Simulation summary

Within HSE06 on r2SCAN geometries, an O atom (bonded to 2 Ga and 1 Zn; 2.83 Å from the defect) at an O vacancy holding two H (charge +2; as one H on metal and a hydroxyl; the missing O was bonded to 1 In, 1 Ga and 1 Zn; nearest metals Ga at 1.8 Å, In at 2.4 Å, Zn at 2.5 Å, Zn at 3.0 Å and Ga at 3.6 Å) in amorphous form of InGaZnO4 (remark: such values missed their lab check; a learned potential made the glass) is found to have a quadrupole coupling C_Q of ¹⁷O of 5.01 MHz.